In$_4$CuO$_7$ (C2/m, monoclinic)
functional: TM
remark: doubtful: it includes the strain energy of another functional's geometry
formation enthalpy: -1.37 eV/atom

CO$_2$ (P4$_2$/mnm, tetragonal), pressure: 4 GPa
functional: HSE06+D3
remark: doubtful: two programs disagree under rVV10
theoretical direct band gap: 9.255 eV
orientationally averaged effective hole mass (harmonic average): 2.179 m₀

Nb$_7$Rh$_6$ (R-3m, rhombohedral)
functional: SevenNet-0 (machine-learned potential)
formation enthalpy: -0.35 eV/atom

Y2AuMg (Fm-3m), +2% biaxial strain in the (111) plane, other dimensions held
functional: DFT-r2SCAN
density of states N(E) averaged over approximately E$_F$ ± 0.2 eV: 0.710 states/eV per atom
avg. Fermi velocity v$_F$: 4.171 10⁵ m/s
strain energy: 9.137 meV atom⁻¹
average in-plane normal stress (+ tensile, − compressive): 2.851 GPa

PbSnS2 (Amm2), +2% biaxial strain in the (001) plane
functional: HISS
remark: doubtful: the k-points may have missed a band edge, or a crossing of bands
theoretical bandgap: 1.63 eV
experiment: unstrained PbSnS2 (Pnma): optical gap = 1.05 eV

Pb2Sn2HgS5 (Cm), +1% biaxial strain in the (001) plane
functional: DFT-HSE06
theoretical direct band gap: 1.079 eV
orientationally averaged effective hole mass (harmonic average): 0.381 m₀
strain energy: 0.808 meV atom⁻¹
average in-plane normal stress (+ tensile, − compressive): 0.538 GPa

TiTaCo$_5$Pt (Pmm2, orthorhombic)
functional: DFT-r2SCAN
average volume per atom: 12.1 Å^3/atom

SrIrGaO6 (P312)
functional: rSCAN
theoretical bandgap: 0.00 eV

IrPt$_4$Ag$_3$ (P3m1, trigonal), +1.5% (0001) biaxial strain
functional: DFT-r2SCAN
remark: doubtful
highest spin moment of any atom: 0.707 Bohr magnetons

Al$_6$N$_3$As$_2$Bi (Cm, monoclinic)
functional: DFT-r2SCAN
remark: doubtful
density of states N(E) averaged over approximately E$_F$ ± 0.4 eV: 0.193 states/eV per atom

CoNi$_2$Cu$_3$Al$_6$ (Pm, monoclinic), (001) biaxial strain, ε$_∥$ = +4.5%, ε$_⊥$ = 0
functional: DFT-r2SCAN
magnetic moment per atom: 0.07 Bohr magnetons per atom

bct Sn (I4/mmm)
functional: DFT-PBEsol
incompressibility: 52 GPa
experiment: bulk modulus = 56.65 GPa (body-centered tetragonal, high-pressure phase, extrapolated to zero pressure, diamond anvil XRD)

Pb$_4$MnSe$_2$Te$_3$ (I4mm, tetragonal)
functional: DFT-r2SCAN
remark: not the ground state
magnetic moment per atom: 0.50 Bohr magnetons per atom

MnB$_4$ (Pnnm, orthorhombic), +3% (100) biaxial strain
functional: MS0
density of states N(E) averaged over approximately E$_F$ ± 0.2 eV: 0.095 states/eV per atom
spin polarisation of the electronic states near the Fermi level: -13.30 %
highest spin moment of any atom: 0.671 Bohr magnetons

Ti3Nb3Pt2 (R32)
functional: MS0
reflectivity R(λ = 589 nm): 69.44 %
refractive index at a wavelength of 589 nm: 3.367
extinction coefficient κ (λ = 589 nm): 5.000
refractive index at a wavelength of 193 nm: 1.449
extinction coefficient κ (λ = 193 nm): 2.552

NpOSe (P4/nmm, tetragonal), under uniaxial strain of +0.8% in the [100] direction
functional: PBEsol+SOC
highest spin moment of any atom: 2.802 Bohr magnetons
maximum on-site orbital magnetic moment (absolute value): 2.419 Bohr magnetons